DFT results

* Li6AsSb (space group P-6m2), (11-20) surface, 6.7 Å film: mBEEF theoretical bandgap energy 1.35 eV
* CuAl2-type iron digermanide, Co replacing Ge, 1 in 16: PBEsol density of states within about 0.4 eV of the Fermi energy 0.624 states/eV per atom, spin polarization near the Fermi level -31.43 %, net μ_spin per cell 10.63 Bohr magnetons, largest local magnetic moment (spin contribution) 1.335 Bohr magnetons
* IrRhZnAl (110) surface (space group F4̄3m), 10.5 Å film: PBEsol density of states within about 0.2 eV of the Fermi energy 0.412 states/eV per atom
* GaAl₄P₂As₃ (space group R3m), neutral missing As atom (site 3 of 3), 70-atom cell, from the pure elements: MACE-MPA-0 (machine-learned potential) (remark: doubtful: this method may have relaxed the cell to another structure than the given one) formation energy E_f 2.70 eV
* MgTaIr₂ (space group P4/mmm): r²SCAN+rVV10 theoretical bandgap energy 0.00 eV
* MgZnC₂N₄ (space group P2/m): G0W0+BSE refractive index n at 589 nm with electron-hole interaction 1.951
* ScHfZn₂ (110) surface (space group Fm3̄m), 9.3 Å film: r²SCAN mean nearest-neighbour distance 2.809 Å, extent of the slab's atomic coordinates along the surface normal 7.125 Å, shortest nearest-neighbor distance 2.779 Å
* Zr₅TaCoGa₂ (space group Cm), close pair: r²SCAN+SOC (remark: doubtful: it includes the strain energy of another functional's geometry) defect–defect interaction energy (negative if attractive) 0.371 eV
* Sr₂CaAu (010) surface (space group Pnma), 5.2 Å film: v2-sregTM density of states within about 0.2 eV of the Fermi energy 0.989 states/eV per atom
* M-YTaO4 (space group C2/c), Li substituting for Ta, 1 in 8: r²SCAN net μ_spin per cell 4 Bohr magnetons, largest local magnetic moment (spin contribution) 0.784 Bohr magnetons
* Pb₂ZrTiO₆ (lead zirconate titanate 50/50) (space group P4mm), neutral missing O atom (next to 2 Ti), 30-atom cell: LAK theoretical largest gap near E_F 1.396 eV, theoretical highest occupied to lowest unoccupied eigenvalue gap 0.700 eV
* Ag₄Cu (110) surface (space group I4/m), 13.4 Å film: r²SCAN+SOC density of states within about 0.2 eV of the Fermi energy 0.271 states/eV per atom
* Sb2Se2Te (space group R3m), Pb substituting for Sb (next to 6 Se), 1 in 14: LDA (remark: doubtful: the k-points may have missed a band edge, or a crossing of bands) theoretical largest gap near E_F 0.467 eV
* InGa₃N₂As₂ (space group Cmm2), O replacing N, 1 in 8: r²SCAN (remark: doubtful: a label or description may not fit the structure that was computed) ⟨d⟩ from the doped site to its 4 NNs 2.373 Å
* Ir₃PtAl₄ (110) surface (space group P4/mmm), 10.3 Å film: PBEsol work function φ 5.09 eV
* FeN₄ (iron tetranitride) (space group P1̄): r²SCAN net magnetization 0.00 μB per atom